First-principles data

1. ordered Cd<sub>0.2</sub>Hg<sub>0.4</sub>Zn<sub>0.4</sub>Se in I-4m2: PET-OMat-S (machine-learned potential) lowest Γ-point phonon frequency excluding acoustic modes (imaginary reported as negative) 23.54 1/cm
2. triclinic As2OSeS in No. 1, -1.6% biaxial strain in the (010) plane: HSE06+D3(BJ) lowest Γ-point phonon frequency excluding acoustic modes (imaginary reported as negative) 55.16 1/cm
3. CdHg<sub>2</sub>SeTe<sub>2</sub> in P3m1: PBEsol lowest Γ-point phonon frequency excluding acoustic modes (imaginary reported as negative) 20.89 1/cm
4. L12 Mn<sub>3</sub>Pt in Pm-3m, +1.2% [110] uniaxial strain: PBEsol (remark: doubtful) lowest Γ-point phonon frequency excluding acoustic modes (imaginary reported as negative) 135.3 1/cm
5. Zr2CoIr3In2 in C222: PBEsol lowest Γ-point phonon frequency excluding acoustic modes (imaginary reported as negative) 36.95 1/cm
6. CaIrAl<sub>3</sub> in I4mm: PET-OMat-S (machine-learned potential) lowest Γ-point phonon frequency excluding acoustic modes (imaginary reported as negative) 103.5 1/cm
7. ScBiO<sub>3</sub> in Cc, (001) plane strained biaxially by -1.5%: r2SCAN lowest Γ-point phonon frequency excluding acoustic modes (imaginary reported as negative) 48.88 1/cm
8. Al4SiC4 in P63mc, +2% uniaxial strain along [1-100]: HSE06 lowest Γ-point phonon frequency excluding acoustic modes (imaginary reported as negative) 84.68 1/cm
9. BeZn<sub>2</sub>Te<sub>3</sub> in P3m1, under 1.5 GPa: LDA+U lowest Γ-point phonon frequency excluding acoustic modes (imaginary reported as negative) 39.02 1/cm
10. PdAuIn2 in P-3m1, +3% biaxial strain in the (0001) plane, other dimensions held: LDA lowest Γ-point phonon frequency excluding acoustic modes (imaginary reported as negative) 87.94 1/cm
11. SrCa2Ga4 in Immm, +1.2% biaxial strain in the (001) plane: PBEsol lowest Γ-point phonon frequency excluding acoustic modes (imaginary reported as negative) 64.20 1/cm
12. AlGa2PO7 in Cm: PBEsol lowest Γ-point phonon frequency excluding acoustic modes (imaginary reported as negative) 67.82 1/cm, mean high-frequency relative permittivity 3.294, long-wavelength refractive index n<sub>∞</sub> averaged over polarisation directions 1.815
13. D022 tantalum trialuminide, strained +2.25% in shear between [100] and [001]: EAM (force field) lowest Γ-point phonon frequency excluding acoustic modes (imaginary reported as negative) 111.3 1/cm
14. KNa<sub>2</sub>Au<sub>3</sub>SbP in R3m, (0001) plane strained biaxially by -1.6%: PET-OMat-S (machine-learned potential) lowest Γ-point phonon frequency excluding acoustic modes (imaginary reported as negative) 36.09 1/cm
15. ordered Ga<sub>0.5</sub>Al<sub>2.5</sub>N<sub>2</sub>P in P3m1, under 4.5 GPa: r2SCAN lowest Γ-point phonon frequency excluding acoustic modes (imaginary reported as negative) 63.71 1/cm
16. tin dioxide in Pbca: r2SCAN lowest Γ-point phonon frequency excluding acoustic modes (imaginary reported as negative) 94.31 1/cm
17. Nb<sub>2</sub>Co in I4/mcm: PET-OMat-S (machine-learned potential) lowest Γ-point phonon frequency excluding acoustic modes (imaginary reported as negative) 134.3 1/cm
18. Co<sub>2</sub>ZrGe<sub>2</sub> in I4/mmm, (110) plane strained biaxially by -1.6%: PET-OMat-S (machine-learned potential) lowest Γ-point phonon frequency excluding acoustic modes (imaginary reported as negative) 117.2 1/cm
19. thallium gallium telluride in P3m1: r2SCAN+rVV10 lowest Γ-point phonon frequency excluding acoustic modes (imaginary reported as negative) 15.68 1/cm
20. MnNi<sub>5</sub> in P-6m2: PET-OMat-S (machine-learned potential) lowest Γ-point phonon frequency excluding acoustic modes (imaginary reported as negative) 66.91 1/cm
21. ordered ZnS<sub>0.5</sub>Se<sub>0.5</sub> in I-42d, (110) plane strained biaxially by +1%: Stillinger-Weber (force field) lowest Γ-point phonon frequency excluding acoustic modes (imaginary reported as negative) 121.6 1/cm
22. Sr<sub>3</sub>CuAg<sub>2</sub>As<sub>3</sub> in R32, under 6 GPa: r2SCAN lowest Γ-point phonon frequency excluding acoustic modes (imaginary reported as negative) 71.37 1/cm
23. Ca<sub>4</sub>AsS<sub>2</sub>Cl in I4/mmm: PBEsol lowest Γ-point phonon frequency excluding acoustic modes (imaginary reported as negative) 101.9 1/cm
24. trirutile MgBi<sub>2</sub>O<sub>6</sub>, (001) plane strained biaxially by +0.5%: PET-OMat-S (machine-learned potential) lowest Γ-point phonon frequency excluding acoustic modes (imaginary reported as negative) -47.45 1/cm